Calculated properties

Compound  Symmetry  System  Theory  Remark  Result  experimental value
MgBaNF  P4/nmm  -  DFT (PBEsol)  doubtful  hole effective mass (harmonic mean over directions) 1.745 m₀  -
In₄CdMgO₈  F4̄3m  -  DFT (PBEsol)  doubtful  hole effective mass (harmonic mean over directions) 8.699 m₀  -
IrCsS₂  P3̄m1  -  r2SCAN meta-GGA  -  hole effective mass (harmonic mean over directions) 0.955 m₀  -
Ti2Si3C5  Imm2  -  MVS  doubtful  hole effective mass (harmonic mean over directions) 0.788 m₀  -
Sr₂BaSiO₅  Fmmm  -  DFT (PBEsol)  doubtful  hole effective mass (harmonic mean over directions) 1.039 m₀  -
Ga₂InP₂As  I4̄m2  -  optB88-vdW  -  hole effective mass (harmonic mean over directions) 0.086 m₀  -
ZrLiNO  P6̄m2  -  TASK  -  hole effective mass (harmonic mean over directions) 1.280 m₀  -
CsHTe3  P21  -  r2SCAN meta-GGA  doubtful  hole effective mass (harmonic mean over directions) 1.016 m₀  -
Cu₃InS₂  C2/m  -  r2SCAN+rVV10  doubtful  hole effective mass (harmonic mean over directions) 0.404 m₀  -
W₄SeS₃Te₄  Cm  -  HSE06+D3(BJ)  -  hole effective mass (harmonic mean over directions) 1.077 m₀; G_VRH 44.08 GPa; modulus of elasticity (Hill average) 107.2 GPa; highest Γ-point phonon frequency of the simulation cell 409.7 cm-1; alloy formation enthalpy from the Pm parent compounds WSeTe and WSTe 3.419 meV atom⁻¹; Poisson's ratio (Hill) 0.216  -
GaAl₂In₂P₄As  Imm2  -  DFT-LDA  -  hole effective mass (harmonic mean over directions) 0.332 m₀  -
AlGaSb₂  Pmm2  -  DFT (PBEsol)  -  hole effective mass (harmonic mean over directions) 0.097 m₀; G_VRH 30.23 GPa; modulus of elasticity (Hill average) 76.17 GPa; Poisson's ratio (Hill) 0.260; Vickers hardness (empirical model) 4.564 GPa  Al0.5Ga0.5Sb (alloy, F-43m): Knoop hardness 335 kgf/mm² (polycrystal)
CoCuS₂  P2₁/m  -  r2SCAN meta-GGA  -  hole effective mass (harmonic mean over directions) 1.052 m₀; highest Γ-point phonon frequency of the simulation cell 440.5 cm-1  -
CdLiRbO₂  C2/m  -  r2SCAN meta-GGA  doubtful  hole effective mass (harmonic mean over directions) 2.098 m₀  -
Al₅P₃As₂  R3m  -  r2SCAN-L  -  hole effective mass (harmonic mean over directions) 0.346 m₀  -
GeSn₂C₃  P3m1  -  r2SCAN meta-GGA  -  hole effective mass (harmonic mean over directions) 0.310 m₀  -
CaGeF6  Fm-3m  -  r2SCAN meta-GGA  doubtful  hole effective mass (harmonic mean over directions) 4.608 m₀  -
Mg₂CaNAs  P4/mmm  -  SCAN+rVV10  -  hole effective mass (harmonic mean over directions) 0.158 m₀  -
SnIrTiLi  F4̄3m  -  r2SCAN meta-GGA  -  hole effective mass (harmonic mean over directions) 0.770 m₀  -
TiAs2O6Cl2  P-3  -  HSE06+D3(BJ)  doubtful  hole effective mass (harmonic mean over directions) 2.813 m₀  -
MgBa₄Te₅  I4/mmm  -  r2SCAN meta-GGA  -  hole effective mass (harmonic mean over directions) 0.563 m₀  -
RbSiH2  C2  -  DFT (PBEsol)  -  hole effective mass (harmonic mean over directions) 2.160 m₀; G_VRH 2.75 GPa; modulus of elasticity (Hill average) 7.55 GPa; Poisson's ratio (Hill) 0.375; polycrystalline longitudinal sound velocity 2.568 km/s  -
SnPb₂SrTe₄  P4/mmm  -  r2SCAN+rVV10  -  hole effective mass (harmonic mean over directions) 0.157 m₀  -
KLi2Sb  R-3m  -  r2SCAN meta-GGA  -  hole effective mass (harmonic mean over directions) 0.344 m₀  -
SnPbK₂P₂  P3m1  -  DFT-LDA  -  hole effective mass (harmonic mean over directions) 0.355 m₀; G_VRH 20.76 GPa; modulus of elasticity (Hill average) 51.33 GPa; elastic stiffness constant C11 69.50 GPa; elastic stiffness constant C12 20.86 GPa  -
FeMg₂H₆  Fm3̄m  under 10 GPa  DFT-LDA  doubtful  hole effective mass (harmonic mean over directions) 7.045 m₀  -
BiLi₂Cs  Pmmn  -  r2SCAN meta-GGA  doubtful  hole effective mass (harmonic mean over directions) 0.288 m₀  -
In₄LiF₅  I4/m  -  DFT (PBEsol)  -  hole effective mass (harmonic mean over directions) 0.935 m₀; G_VRH 14.31 GPa; modulus of elasticity (Hill average) 37.64 GPa; elastic stiffness constant C11 53.12 GPa; elastic stiffness constant C12 14.82 GPa  -
Ga₂AgLiS₄  I4̄  -  SG4  doubtful  hole effective mass (harmonic mean over directions) 1.733 m₀  -
CoAsO4  C2/m  -  HSE06+D3(BJ)  doubtful  hole effective mass (harmonic mean over directions) 2.762 m₀  -
Be₄SeTe₃  P4̄m2  -  TASK  -  hole effective mass (harmonic mean over directions) 0.321 m₀  -
CsVCl6  C2/m  -  DFT (PBEsol)  doubtful  hole effective mass (harmonic mean over directions) 2.124 m₀  -